compound	space group	case	functional	remark	substitution energy [eV]
SrLa5Au6	C2/m, No. 12	platinum incorporated on the gold sublattice (next to 6 Au, 6 La and 2 Sr), 1 of 18 replaced	mBEEF	doubtful: it includes the strain energy of another functional's geometry	-0.36
ZnCrNiO4	Imma, No. 74	fluorine incorporated on the oxygen sublattice (next to 1 Cr, 2 Ni and 1 Zn), 1 of 16 replaced	r2SCAN+rVV10	doubtful: it includes the strain energy of another functional's geometry	-1.25
Pd8AuSn2	P-1, No. 2	indium incorporated on the tin sublattice, 1 of 6 replaced	r2SCAN	-	-0.07
wolframite-type NiMoO4	-	rhodium incorporated on the nickel sublattice, 1 of 4 replaced	GAM	not the ground state; doubtful: it includes the strain energy of another functional's geometry	0.67
YLuO3	Cm, No. 8	sulfur incorporated on the oxygen sublattice (site 7 of 9), 1 of 18 replaced	HSE06	doubtful	4.54
ordered Ga0.75Al0.25P	C2221, No. 20	indium incorporated on the gallium sublattice (site 1 of 2), 1 of 12 replaced	r2SCAN	-	0.44
Hf3Rh2In3	P31m, No. 157	zinc incorporated on the indium sublattice, 1 of 18 replaced	PET-MAD-S 1.6 (machine-learned potential)	-	0.19
Nb3Au	P4/mmm	Cu substituting for Au, 1 in 8	HSE06	doubtful: it includes the strain energy of another functional's geometry	0.71